A neutral Ga vacancy in Hf3GaC2 in P63/mmc was studied in DFT (r2SCAN), where its change in net magnetic moment per vacancy equals 0.00 μB.
The v$_\text{Co}^{×}$ defect in FeCo$_{4}$ in I4/m, No. 87 was studied in DFT (r2SCAN), where its change in net magnetic moment per vacancy equals -1.99 μB.